DFT results

NbVS₃ (P3̄) | r2SCAN+rVV10 | E_form -1.3 eV/atom
Sb₂SiSe₇ (P2₁) | r²SCAN | E_form -0.3 eV/atom
ordered MnSn₀.₅Ge₀.₅ (P6̄m2) | r²SCAN | E_form 0.0 eV/atom
Li4CoFeS4 (P3m1) | r²SCAN | E_form -1.1 eV/atom